Computed values

Compound & Space group & Method & Result \\
\hline
LuMoC₂ & #62 & PBEsol, quasi-harmonic to first order & orientationally averaged linear TEC α at T = 300 K (GGA-PBEsol) 5.9 ppm/°C; linear thermal expansivity α averaged from 300 K to 1000 K using the PBEsol functional 7.1 ppm/°C; PBEsol Grüneisen parameter γ at 300 K 1.45; isochoric thermal pressure coefficient at 300 K calculated with the PBEsol functional 3.79 MPa/K \\
Tl4Nb2O7 & P-3m1 & DFT (r2SCAN) & electron band mass 0.48 mₑ \\